Calculated properties

Calculations on orthorhombic MgBeI4 [I222] with r2SCAN+rVV10 yield a bulk modulus of 9 GPa.

Calculations on Zr5Se8 [Cm] with r2SCAN+rVV10 yield a bulk modulus of 50 GPa.

With r2SCAN+rVV10, we obtain for ZnGaAlGeP4 [I-4] a bulk modulus of 89 GPa.

Calculations on MgIn2SiP4 [Pc] with r2SCAN+rVV10 yield a bulk modulus of 74 GPa.

Calculations on monoclinic Ag6BiO8(CO3) [Cc] with r2SCAN+rVV10 yield a bulk modulus of 129 GPa.

Calculations on cubic NbNi5 [F-43m] with r²SCAN yield a bulk modulus of 229 GPa.

With r2SCAN+rVV10, we obtain for monoclinic AgCuSiSe3 [Cc] a bulk modulus of 65 GPa.

With r²SCAN, we obtain for Sr3Ta2O8 [C2/c] a bulk modulus of 95 GPa.

With r2SCAN+U, we obtain for orthorhombic iron oxyfluoride [Pbam] a bulk modulus of 144 GPa.

With r²SCAN, we obtain for orthorhombic HfNb2C2 [Immm] a bulk modulus of 214 GPa.

With r²SCAN, we obtain for tetragonal GaAl2N3 [I-4m2] a bulk modulus of 206 GPa.

Calculations on cubic AcGaO3 [Pm-3m] with r²SCAN yield a bulk modulus of 191 GPa.

With r2SCAN+U, we obtain for monoclinic La2CoHfO6 [P2_1/c] a bulk modulus of 159 GPa.

Calculations on monoclinic Ag2BiO4 [P2/m] with r²SCAN yield a bulk modulus of 31 GPa.

With r²SCAN, we obtain for monoclinic ErCo3Si2 [C2/m] a bulk modulus of 145 GPa.

With r²SCAN, we obtain for rhombohedral BiGa(BO3)2 [R-3c] a bulk modulus of 167 GPa.

With r²SCAN, we obtain for tetragonal LaNiRhGa2 [P4/nmm] a bulk modulus of 115 GPa.

With r2SCAN+U, we obtain for monoclinic FeVSi2O6 [C2/c] a bulk modulus of 106 GPa.

With r²SCAN, we obtain for monoclinic Sc8ThGe2S8 [P2/m] a bulk modulus of 85 GPa.

Calculations on Tm6GaSb2 [P-62m] with r²SCAN yield a bulk modulus of 69 GPa.

With r2SCAN+rVV10, we obtain for tetragonal Tl2SnTe5 [I4/mcm] a bulk modulus of 27 GPa.

With r²SCAN, we obtain for L12 zirconium trialuminide [Pm-3m] a bulk modulus of 111 GPa.

Calculations on cubic Sc2NiGa [Fm-3m] with r²SCAN yield a bulk modulus of 101 GPa.

With r2SCAN+rVV10, we obtain for triclinic Tl2ReTc3O16 [P1] a bulk modulus of 21 GPa.

Calculations on triclinic Ba12MoZnSn3P11 [P1] with r2SCAN+rVV10 yield a bulk modulus of 38 GPa.

Calculations on tetragonal Ti2AlGeSbTe [P-4m2] with r²SCAN yield a bulk modulus of 87 GPa.

Calculations on monoclinic Nb5V7O30 [P2] with r2SCAN+rVV10 yield a bulk modulus of 48 GPa.

With r²SCAN, we obtain for monoclinic magnesium selenite [C2/c] a bulk modulus of 48 GPa.

Calculations on tetragonal LiLaOTe [P4/nmm] with r2SCAN+rVV10 yield a bulk modulus of 58 GPa.

Calculations on monoclinic FeCo4Ga [C2/m] with r²SCAN yield a bulk modulus of 181 GPa.

With r2SCAN+rVV10, we obtain for trigonal CsCr6Ge5Te18 [P-3m1] a bulk modulus of 13 GPa.

With r2SCAN+rVV10, we obtain for Mg3Si2Te6 [P-31c] a bulk modulus of 36 GPa.